First-principles data

- BiRuO<sub>4</sub> (space group C2/c, no. 15): r²SCAN bulk modulus 103 GPa
- NaCaBiO<sub>4</sub> (space group Imma, no. 74): HSE calculated band gap 2.63 eV
- CdAs (space group Pbca), (101) surface: r²SCAN (remark: perhaps lowered by a distortion) surface energy 0.52 J/m²
- Ni3CuGe3Si (space group Pm): r²SCAN+rVV10 density 7.62 g/cm³, energy above competing phases 77 meV/atom, cohesive energy 4.68 eV/atom, states at Fermi level 0.30 per eV per atom